DFT results

MgCo$_{6}$GaC$_{2}$ (Fm-3m, no. 225), neutral C vacancy defect ($\mathrm{Vac_{C}}$), supercell of 40 atoms | HSE06 | density of states within about 0.4 eV of the Fermi level 0.320 states/eV per atom | spin polarisation near the Fermi level -29.86 % | net spin moment of the cell 31.45 μB | largest spin moment on one atom 1.780 μB
NbGe (P2$_{1}$3, no. 198) | r²SCAN | energy of formation -0.39 eV per atom
Hf$_{3}$Zr$_{2}$CN$_{4}$ (R3m, no. 160) | HSE06 | density of states within about 0.4 eV of the Fermi level 0.238 states/eV per atom
AgInSe$_{2}$ (AISe) (R-3m, no. 166), (11-20)-oriented surface, film thickness 3.9 Å | HSE06 | calculated band gap 3.30 eV [expt.: bulk AgInSe2 (I-42d): band gap 1.18 eV]
TiTa$_{6}$Nb$_{2}$ (P-3m1, no. 164), Mo-on-Nb substitution ($\mathrm{Mo_{Nb}}$), site fraction 1/8 | MACE-MPA-0 (machine-learned potential) | substitution energy -0.30 eV
Ag2HgSnS2Te2 (C2), Tl substituting for Hg, 1 in 4 | WC (remark: doubtful) | net spin moment of the cell 0.000 μB | largest spin moment on one atom 0.000 μB
Ni2Cu4Al9 (P-3m1), Co substituting for Cu (next to 8 Al and 3 Ni), 1 in 12 | r²SCAN | lattice constant a 4.078 Å | lattice constant c 14.69 Å | mean distance from the doped site to its 11 nearest neighbours 2.531 Å | change in volume per atom -0.512 %
Mo2Si3C5 (Cm), neutral H interstitial, 30-atom cell | PBEsol+DMFT | largest lasting moment of a d shell in the paramagnet 0.185 μB | largest instantaneous moment of a d shell 1.760 μB
FeAuZn (101) surface (P4/nmm, no. 129), film thickness 11.3 Å | HSE06 | net moment 0.99 μB per atom
Ta10Nb3 (P-1), (010) surface, 10.8 Å film | HSE06 | density of states within about 0.2 eV of the Fermi level 0.957 states/eV per atom
Y$_{2}$PdSe (R-3m, no. 166) | TM | calculated band gap 0.00 eV
MgSnSi2O6, neutral Mg-on-Si antisite in a sheet, 30-atom cell | HSEsol (remark: doubtful) | ionization potential 4.64 eV